Calculated properties

* the product complex of the gas-phase abstraction MoF5 + SiCl3 → MoF4 + SiCl3F, triplet: ωB97M-V//ωB97X-D3(BJ) (remark: not checked against measurements) enthalpy at 298 K with respect to the infinitely separated reactants -302.4 kJ mol⁻¹
* Ir (Fm-3m), solute Co on the (111) surface, unreconstructed, with the B step (close-packed, with a triangular microfacet), on the vicinal (332) surface with terraces 12.5 Å wide, one Co per 8.1 Å of step, with Co as an adatom on the terrace, in an fcc hollow: DFT-PBEsol Δz above the unrelaxed top layer of the terrace 1.69 Å, shortest Co-Ir interatomic distance 2.36 Å
* gas-phase dissociative electron attachment e⁻ + SnMe3(NSi2H6) → SnMe3 + NSi2H6⁻: CCSD(T)//ωB97X-D3(BJ) (remark: not checked against measurements) thermochemical threshold at 0 K 0.87 eV
* hydrolysis of the Hf–O bond in the HfO2 cluster model HfF3-OHf(OH)3 by H2O in aqueous solution, hydrolytic cleavage in neat water with 3 additional explicit waters: B3LYP-D4/C-PCM (remark: this method missed its lab check; the metal has fewer neighbors than in many solids, so may react far more easily than its film; the metal may hold too few waters; ωB97M-V's barriers on metals are below measured ones; forms with a further bridge, which can be much lower, were left out) Gibbs energy change at 25 °C on going from the structure at the foot of the ωB97M-V barrier to the one at its top 56.7 kJ mol⁻¹